Calculated properties

[PBE] Ti₅NiBSi₂ in Amm2: electronic DOS in a window of about ±0.4 eV centered on the Fermi energy = 0.927 states/eV per atom
[PBE] In₃AsSb₂ in P3m1, lead incorporated on the indium sublattice (PbIn) (next to 1 As and 3 Sb), 1-in-12 replacement: electronic DOS in a window of about ±0.4 eV centered on the Fermi energy = 0.125 states/eV per atom
[PBEsol] Nb₄C₃N in Pm3̄m: electronic DOS in a window of about ±0.4 eV centered on the Fermi energy = 0.395 states/eV per atom
[SCAN] ordered Si₂.₅Ge₀.₅C₂ in Cm, boron incorporated on the carbon sublattice (BC) (site 3 of 4), 1-in-12 replacement: electronic DOS in a window of about ±0.4 eV centered on the Fermi energy = 0.048 states/eV per atom
[r2SCAN] Cu2FeGeS4 in I-42m, neutral Fe-on-Ge antisite, 32-atom cell (remark: not the ground state): electronic DOS in a window of about ±0.4 eV centered on the Fermi energy = 0.264 states/eV per atom, spin polarisation of the electronic states near the Fermi level = -14.57 %, total spin moment per cell = 20.26 μB, largest local magnetic moment (spin contribution) = 3.515 μB
[rSCAN] TaSiC₂ in P6₃mc, iron incorporated on the silicon sublattice (FeSi), 1-in-8 replacement: electronic DOS in a window of about ±0.4 eV centered on the Fermi energy = 0.283 states/eV per atom, spin polarisation of the electronic states near the Fermi level = -7.53 %, total spin moment per cell = 3.95 μB, largest local magnetic moment (spin contribution) = 3.069 μB
[vdW-DF-cx] TaMoS₃Se in P3m1, iodine incorporated on the sulfur sublattice (IS) (site 1 of 3), 1-in-12 replacement: electronic DOS in a window of about ±0.4 eV centered on the Fermi energy = 0.243 states/eV per atom
[PBE+D3(BJ)] theta-Al₂Cu: electronic DOS in a window of about ±0.4 eV centered on the Fermi energy = 0.346 states/eV per atom
[rev-vdW-DF2] NbWSe₄ in P6̄m2, arsenic incorporated on the selenium sublattice (AsSe) (next to 3 W), 1-in-16 replacement: electronic DOS in a window of about ±0.4 eV centered on the Fermi energy = 0.574 states/eV per atom
[rev-vdW-DF2] ordered W₀.₅Mo₀.₅Te₂ in P2₁/m: electronic DOS in a window of about ±0.4 eV centered on the Fermi energy = 0.316 states/eV per atom
[PBEsol] GaAlNAs in R3m: electronic DOS in a window of about ±0.4 eV centered on the Fermi energy = 0.143 states/eV per atom
[AM05] TiReGe in P31m: electronic DOS in a window of about ±0.4 eV centered on the Fermi energy = 0.308 states/eV per atom
[PBEsol] RhCuAl4 in I422: electronic DOS in a window of about ±0.4 eV centered on the Fermi energy = 0.416 states/eV per atom
[TPSS] Ru₃Pt in Pm3̄m: electronic DOS in a window of about ±0.4 eV centered on the Fermi energy = 1.013 states/eV per atom
[LDA] C15 NbCo₂: electronic DOS in a window of about ±0.4 eV centered on the Fermi energy = 1.589 states/eV per atom
[r2SCAN] D019 WIr3 in P63/mmc, Ta substituting for W, 1 in 6: electronic DOS in a window of about ±0.4 eV centered on the Fermi energy = 0.507 states/eV per atom